rev-vdW-DF2 gives the surface reaction IrCl(CO)3* → Ir(CO)3* + Cl* over IrSi(011), Si-terminated, axes b < a < c, with a preadsorbed Si density of 7.6 per nm² (1.57 nm² cell) (remark: this method missed its lab check on clean surfaces' barriers; no saddle, as the path falls straight to the products; the top lies below the separated reactants or products) an energy of the proposed path's top relative to the gas-phase reactant of -2.97 eV. RPBE on r2SCAN geometries gives a Ni-on-Nb substitution in NbB2 in No. 191 (remark: not checked against measurements) a solution energy (against bulk Ni and bulk Nb) of 1.83 eV. PW6B95-D3(BJ)//ωB97X-D3(BJ) predicts that the gas-phase ligand exchange Ru(Me-amd)2(CO)2 + BCl3 → Ru(Me-amd)Cl(CO)2 + BCl2N(C(CH3)(NCH3))(CH3) (Me-amd: N,N'-dimethylacetamidinate) (remark: not checked against measurements) has a transition-state enthalpy at 298 K (relative to the separated reactants, singlet path, step 2 of 2) of -28.6 kJ/mol. r²SCAN predicts that an H atom (neighbours In at 1.87 Å (which has 5 O), In at 1.97 Å (5 O); nearest O at 2.55 and 2.71 Å) at an O vacancy holding one H (charge +1; as H on metal; the missing O was bonded to 2 In and 1 Ga; nearest metals In at 1.9 Å, In at 2.1 Å, Ga at 2.7 Å, Ga at 3.1 Å and Ga at 3.4 Å) in amorphous In-Ga-Zn oxide (In:Ga:Zn = 3:2:1) (remark: such values missed their lab check, which had only other elements; a learned potential made the glass) has a quadrupole coupling C_Q of ²H of 0.060 MHz and a field-gradient asymmetry η of 0.18. rev-vdW-DF2 predicts that Al(C2H5)3 on the Al/Ir-terminated IrAl(110) surface at an initial Ir adatom coverage of 15.6 nm⁻² (1.02 nm² cell) (remark: a bond is so stretched that an adsorbate may be little more than its pieces; an adsorbed state may be short-lived; it may split as it lands) has a net Bader charge on the adsorbate of 1.10 e, a work function change on adsorption of -1.06 eV and a highest harmonic wavenumber of the adsorbate of 2993 cm-1. optB88-vdW//rev-vdW-DF2 gives the reaction CN* → C* + N* on Sc/Si-terminated ScSi(010) (axes c < a < b) (remark: the same calculation in rev-vdW-DF2 missed its lab check) an activation barrier from the adsorbed reactant of 1.97 eV. PBEsol gives the band of the Si-O stretch of O bonded to Ga and Si (one mode per cell) at the reacting site after the step O-H* + Si(OEt)4 → O-Si(OEt)3* + EtOH on InGaZnO4 (amorphous, surface OH: 6.9 nm⁻²) (1.2 nm² cell) (remark: such values missed their lab check in r2SCAN+rVV10; one small patch, and a learned potential made the glass; the product may have lower forms) a harmonic wavenumber of 1008 cm-1. ωB97X-D3(BJ) predicts that gaseous RuO(C2H5)F3 has a dipole moment of 3.66 D. r²SCAN gives the complex formed by a Ca-on-Ga substitution and a Li-on-Ga substitution in monoclinic Ga2O3 (in its lowest form at each charge) (remark: the supercell may bias an open shell's anisotropy; not checked against measurements) a slope of the formation energy with tensile biaxial strain in the (001) plane (charge 0) of -274 meV/% and a slope of the formation energy with tensile strain under uniaxial stress along [100] (charge 0) of -87 meV/%. LAK ΔSCF on r2SCAN geometries gives an O atom (neighbours Ga at 1.82 Å (which has 4 O), Ga at 1.88 Å (5 O), Zn at 1.97 Å (5 O); 2.64 Å from the defect) at an O vacancy holding one H (charge -1; as H on metal; the missing O was bonded to 2 Ga and 1 Zn; nearest metals Ga at 1.7 Å, Zn at 2.0 Å, Ga at 2.5 Å, Zn at 3.0 Å and Ga at 3.1 Å) in amorphous ternary oxide containing gallium and zinc in a mole ratio of 2 to 1 (remark: not checked against measurements; a learned potential made the glass; metals trap two of the electrons; without the cell's charged background, about 0.2 eV higher per unit of positive charge) a core-level O 1s binding-energy shift (relative to its element's mean in the defect-free film) of -0.52 eV. transition-state theory on HSE06-D3(BJ)//r2SCAN+rVV10 gives the etch step (*Si)3SiCl + H(g) → (*Si)2SiHCl + *Si• (H• breaking the Si-Si back bond) on Si(111) with one Cl bonded to every outermost Si atom (1.15 nm² cell) (remark: this method missed its lab check on barriers; semilocal DFT tends to lower or remove radicals' barriers; the saddle may be that of another motion) a log10 of the rate of crossing the barrier in s⁻¹ (from the gas at 1 Torr, per free site, 25 °C) of -0.1, a log10 of the rate of crossing the barrier in s⁻¹ (from the gas at 1 Torr, per free site, 250 °C) of 2.1 and a log10 of the rate of crossing the barrier in s⁻¹ (from the gas at 1 Torr, per free site, 600 °C) of 3.3. r2SCAN on HSE06 geometries predicts that the complex formed by a W-on-Hf substitution and the H interstitial in ordered Hf0.5Zr0.5O2 in No. 7 (polar orthorhombic phase, Hf and Zr in alternate (001) planes, charge 0, spin 1/2, about C1 symmetry, nucleus: H with 1 W at 1.65 Å and 1 Zr at 2.39 Å, part of the defect, 1.65 Å from the atom with the most spin) has an isotropic ¹H hyperfine coupling a of -61.1 MHz, an axial ¹H hyperfine coupling b (A∥ = a + 2b) of 9.68 MHz and a net spin on the atom (in its Voronoi cell) of -0.014 electrons. PBEsol on r2SCAN+rVV10 geometries gives a vacuum-separated HfO2 (-111) slab containing 6 cation layers and constructed from the monoclinic structure (space group P21/c) (with 2 H2O taken up on each face, doped with 1 Si for Hf per 44 Å² cell, dopants in the outermost cation layer) (remark: not checked against measurements; includes a lasting rearrangement of the host) a solution energy (taking up α-cristobalite and giving off monoclinic HfO2) of 0.731 eV per Si. r2SCAN-D4//ωB97X-D3(BJ) predicts that the gas-phase ligand exchange Mo((CH3)3CN)2Cl2 + Si2H6 → MoH((CH3)3CN)2Cl + SiH3SiH2Cl (remark: not checked against measurements) has a reaction enthalpy at 298 K of 48.0 kJ/mol. r2SCAN+rVV10 predicts that a short-circuited W(110)/Hf0.5Zr0.5O2(001)/W(110) capacitor with a polar Pca2_1 film (8 cation planes thick, ordered alloy, bcc W strained to fit the film, abrupt single-domain model, polarization counted from cubic fluorite, polarized from bottom to top, with one added H atom in the top electrode, one per 79 Å², neutral cell, planes counted from the interface that the polarization points away from) (remark: not checked against measurements) has a defect-induced band shift relative to the Fermi level in cation plane 1 of 0.00 eV, a defect-induced band shift relative to the Fermi level in cation plane 2 of 0.00 eV, a defect-induced band shift relative to the Fermi level in cation plane 3 of 0.01 eV, a defect-induced band shift relative to the Fermi level in cation plane 4 of 0.02 eV, a defect-induced band shift relative to the Fermi level in cation plane 5 of 0.02 eV and a defect-induced band shift relative to the Fermi level in cation plane 6 of 0.01 eV. TASK gives O vacancy near the amorphous La2O3/amorphous HfO2 interface (2.3 Å into the amorphous La2O3 from interface 1, at a site bonded to 4 La) (remark: one site in one model; a metastable level in HSE06; includes a wider rearrangement of the stack; the same calculation in HSE06 missed its lab check) a transition level above valence band of amorphous La2O3 (+1/0) of 3.36 eV. HSE06 predicts that the W interstitial in zinc-blende GaAs (charge +2, spin 1, about C3v symmetry, nucleus: W with 4 Ga at 2.56 to 2.69 Å and 6 As at 2.78 to 2.85 Å, part of the defect and with the most spin) (remark: transition-metal guests' couplings missed their lab check; the orbital term is left out, and may be large; the isotropic part lacks core polarization; in a test radical the isotropic part was over 25% off the all-electron value) has an axial ¹⁸³W hyperfine coupling b (A∥ = a + 2b) of -10.0 MHz. LAK on r2SCAN geometries predicts that an In atom (with a share of the trapped electrons; neighbours O at 2.10, 2.13, 2.30 and 2.34 Å; nearest metal In at 3.08 Å; 1.76 Å from the defect) at an O vacancy (charge 0; the missing O was bonded to 4 In; nearest metals In at 1.8 Å, In at 2.0 Å, In at 2.4 Å, In at 2.7 Å and In at 3.6 Å) in amorphous In-Ga-Zn oxide (In:Ga:Zn = 4:1:1) (remark: such values missed their lab check, which had only other elements; a learned potential made the glass; it may ionize in a larger cell; the sign means little, as η is near 1) has a quadrupole coupling C_Q of ¹¹⁵In of 160 MHz and a field-gradient asymmetry η of 0.55. r²SCAN predicts that Sc segregated at the Σ9 (221)[1-10] symmetric tilt grain boundary in bcc Mo (most stable site, one solute atom per 0.89 nm²) has a shortest Sc-Mo distance from the solute of 2.80 Å, a Bader charge of the Sc solute of 1.49 e and a Voronoi volume of the Sc solute of 19.9 Å³. r2SCAN+rVV10 gives a surface O atom (bonded to 2 Al, and to Al of the adsorbate; accepting an H bond from O; level with the adsorbate-free surface's top heavy atom) beside the adsorbed product of the step O-AlMe2* + H2O2 → O-AlMe(OMe)* + H2O (earlier: AlMe3 monomer binds at O-H and loses Me as CH4) on hydroxylated α-Al2O3(0001), with 15.3 bridging OH per nm² (coverage 0.73 per nm²) (remark: the product may have lower forms) a shortest bond length O-Al of 1.80 Å, a longest bond length O-Al of 1.89 Å, a bond length O-Al (to the adsorbate) of 1.77 Å and a hydrogen-bond length from H to its acceptor (accepted from O) of 2.26 Å. HSE06 gives the complex formed by a S-on-N substitution and a Ti-on-Al substitution in wurtzite AlN (charge 0, spin 1, about C3v symmetry) a net spin on all the Al atoms of 0.22 electrons, a net spin on all the N atoms of 0.22 electrons, a net spin on all the S atoms of 0.07 electrons and a net spin on all the Ti atoms of 1.48 electrons. transition-state theory on PBEsol with r2SCAN+rVV10's prefactor predicts that a lone Ge ad-atom on Pt(100) (remark: the same calculation in r2SCAN+rVV10 missed its lab check on barriers) has a rate per path of hopping in the easiest direction (25 °C) of 1.2e-05 s⁻¹, a rate per path of hopping in the easiest direction (100 °C) of 0.039 s⁻¹, a rate per path of hopping in the easiest direction (250 °C) of 420 s⁻¹ and a rate per path of hopping in the easiest direction (400 °C) of 71000 s⁻¹. PBE0-D3(BJ)//ωB97X-D3(BJ) predicts that the gas-phase formation of Pt(CH3CH2O)Cl(CO)2 and HCl from PtCl2(CO)2 and CH3CH2OH by protonolysis (remark: the same calculation in ωB97M-V missed its lab check on transition metals' reaction enthalpies) has a reaction enthalpy at 298 K of 75.3 kJ/mol. PBEsol gives the band of the Si-O stretch of OH bonded to Si (mixed with the motion of the slab's own bonds; the lower in wavenumber of 2 such; one mode per cell) at the reacting site before the step O-HfI3* + H2O → O-HfI2(OH)* + HI (earlier: HfI4 binds at O-H and loses I as HI) on α-cristobalite SiO2(101) with 4.9 single silanols per nm² (1.6 nm² cell) (remark: such values missed their lab check in r2SCAN+rVV10) a harmonic wavenumber of 911 cm-1.